| Formula | Symmetry | System | Functional | Remark | Surface energy [J/m²] |
|---|---|---|---|---|---|
| (101) Y$_{3}$Pt$_{2}$Ni surface | P4/mmm | 13.0 Å film | optB86b-vdW | doubtful: it includes the strain energy of another functional's geometry | 1.64 |
| (100) CoNi$_{3}$Cu$_{2}$ surface | Pmn2$_{1}$ | 7.4 Å film | HSE03 | doubtful: it includes the strain energy of another functional's geometry | 1.76 |
| SrMg3SnN4 | Cm | (010) surface, 5.2 Å film | WC | doubtful: it includes the strain energy of another functional's geometry | 1.70 |
| (100) La$_{4}$In$_{2}$O surface | I4/mmm | 12.2 Å film | PBEsol | - | 0.90 |
| Y2CN2O2 | P-3m1 | (11-20) surface, 9.2 Å film | PBEsol | - | 1.04 |
| (001) Fe$_{2}$Ir surface | Cmcm | 10.1 Å film | r2SCAN | not the ground state; doubtful: it includes the strain energy of another functional's geometry | 1.30 |
| Mg2ScPd2 | P-3m1 | (10-11) surface, 12.7 Å film | rev-vdW-DF2 | doubtful: it includes the strain energy of another functional's geometry | 1.19 |
| (001) Fe$_{3}$Si$_{4}$ surface | C2/m | 8.9 Å film | SevenNet-l3i5 (machine-learned potential) | - | 2.21 |
| (110) Mg$_{5}$Hf$_{3}$ surface | P4/mmm | 8.8 Å film | r2SCAN | - | 1.26 |
| RbLiSe | P4/nmm | (100) surface, 16.0 Å film | SCAN | doubtful: it includes the strain energy of another functional's geometry | 0.39 |
| (010) IrCo$_{2}$Cu$_{2}$Al$_{5}$ surface | C2/m | 6.0 Å film | PBEsol | - | 1.90 |
| (110) V$_{5}$Mo surface | C2/m | 11.0 Å film | r2SCAN | - | 3.02 |
| Sc4Pd2Ag | R-3m | (0001) surface, 22.2 Å film | HSE06 | doubtful: it includes the strain energy of another functional's geometry | 1.08 |
| TiNb2Mn3 | P4/mmm | (110) surface, 4.2 Å film | PBEsol | - | 2.68 |
| (110) Ti$_{2}$Ni$_{3}$Si$_{4}$ surface | Cmce | 4.7 Å film | PET-OMat-S (machine-learned potential) | - | 1.78 |
| (010) Ti$_{2}$Nb$_{2}$CN$_{3}$ surface | C2/m | 7.6 Å film | HSEsol | doubtful: it includes the strain energy of another functional's geometry | 3.14 |